Simulation summary

formula  space group  system  theory  remark  surface formation energy [J m⁻²]
Hg6Tl  P4/mmm  (001) surface  r²SCAN  -  0.2
Sr2LaAgF8  I4/mmm  (111) surface plane  r²SCAN  -  0.6
Ru2Al3  P-3m1  (01-11) surface plane  r²SCAN  -  1.9
Hg5Te4S  P3m1  (11-22) surface  r2SCAN+rVV10  -  0.2
MgHgTe2  R3m  (11-20) surface  r2SCAN+rVV10  -  0.4
Hf3WN6  Cmc21  (110) surface plane  r²SCAN  -  0.9
ScTe5  Cmcm  (010) surface plane  r2SCAN+D4  -  0.1
Rh5Pt4  I4/mmm  (301) surface plane  r²SCAN  -  1.9
Al6C3N2  R-3m  (0001) surface plane  r2SCAN+rVV10  -  1.1
defect chalcopyrite CdIn2Te4  -  (110) surface plane  r²SCAN  -  0.4
ZrTa3N4  Pm-3m  (310) surface plane  r²SCAN  perhaps lowered by a distortion  1.6
RbAg2AsS4  I-42m  (301) surface  r²SCAN  -  0.2
TaNbCu2Al2  Amm2  (113) surface  r²SCAN  -  2.5
La2B3C2  Cmmm  (100) surface plane  r²SCAN  -  1.2
ZnSiBi2  I-42d  (213) surface plane  r2SCAN+rVV10  -  0.7
Cs3MnBr5  I4/mcm  (101) surface plane  r²SCAN  -  0.2